Calculated properties

At the r2SCAN meta-GGA level, Ag$_2$NiSc$_6$ (#38) shows a magnetic moment per atom of 0.31 μB/atom.
At the r2SCAN meta-GGA level, GaInBa$_2$ (#123) shows a magnetic moment per atom of 0.00 μB/atom.